1. the reaction CCHCHC* → CHCHC* + C* on Si-terminated C54-TiSi2(111): harmonic transition-state theory on r2SCAN+rVV10//rev-vdW-DF2 (remark: the same calculation in rev-vdW-DF2 missed its lab check on barriers; the surface itself rearranges; a much lower path may exist) log10 of the forward rate constant in s⁻¹ (200 °C) 0.7, log10 of the forward rate constant in s⁻¹ (300 °C) 2.9, log10 of the forward rate constant in s⁻¹ (400 °C) 4.5, log10 of the backward rate constant in s⁻¹ (300 °C, per site at unit coverages) 1.7
2. gaseous CF2CFCF2, name: pentafluoroallyl radical: B2GP-PLYP-D3(BJ)//ωB97X-D3(BJ) (remark: not checked against measurements) vertical ionization energy 8.06 eV, vertical electron affinity 0.18 eV, anion vertical detachment energy 2.37 eV
3. clean platinum (111) surface, tetrakis(dimethylamido)hafnium adsorbed on a full inhibitor layer of 3-hexyne (bound by hexyne → C6H9* + ½ H2; 3.0 per nm²), less one molecule per cell,, 1.67 nm² of surface per supercell: r2SCAN+rVV10 (remark: not checked against measurements) molecular adsorption energy (negative if bound) -1.14 eV
4. a-InGaZnO$_4$ (cooling rate 3 K/ps), Ga atom (bonded to 4 O and 1 H; to 4 O without the defect; 1.99 Å from the defect) at an O vacancy holding one H (charge -1; as H on metal; the missing O was bonded to 1 Ga and 3 Zn; nearest metals Zn at 2.0 Å, Ga at 2.0 Å, In at 2.1 Å, Zn at 2.8 Å and Ga at 2.9 Å): r2SCAN (remark: such values missed their lab check; a learned potential made the glass; metals trap two of the electrons, and in HSE06 such forms are almost never as stable as charge +1) quadrupole coupling C_Q of ⁷¹Ga 24.7 MHz, field-gradient asymmetry η 0.54
5. α-AlF$_3$(01$\bar{1}$2) (CN = 5 site), ligand transfer F* + HCOOH → HCOO* + HF, which hands HCOO to a top Al atom (originally bonded to 5 F), periodic surface cell, 1.92 nm² in area: RPBE//r2SCAN+rVV10 (remark: not checked against measurements) adsorption energy before reaction (negative if bound) -1.16 eV, reaction energy (from the separated reactants to the separated products) -0.49 eV, reaction energy (from the separated reactants to the adsorbed products, before desorption) -0.82 eV, desorption energy of the gaseous product 0.34 eV
6. 180°-twisted ZrSe$_2$ bilayer with AbC CbA stacking, 1 GPa pressure applied perpendicular to the layers, first letter is the lowest site, anion sites in capitals: r2SCAN+rVV10 (remark: not checked against measurements) energy (enthalpy) relative to AbC AcB stacking 107.51 meV per unit cell, interlayer spacing between the facing atomic planes 3.509 Å
7. reaction 2 MoOF4(g) + 3/2 CH3OH(g) → Mo(s) + MoO2F2(g) + 3/2 CO(g) + 6 HF(g): ωB97M-V with measured sublimation enthalpies (remark: this method missed its lab check) reaction enthalpy at 298 K 1.82 eV
8. beta-Si3N4 (P63/m), Si on N's site, on the N site with 3 Si neighbours at a mean 1.74 Å, net spin 1 μB at charge 0 and 0 μB at charge -1, in a metastable form at charge 0: HISS + one-dimensional multiphonon theory with HSE06 coupling (remark: one charge is never the lowest (negative U); from an extrapolated curve; other routes probably dominate; depends on where the coupling is taken; such values missed their lab check badly, and real capture can be far faster) direct multiphonon capture cross-section at 300 K (hole capture at charge -1) 2.7e-23 cm²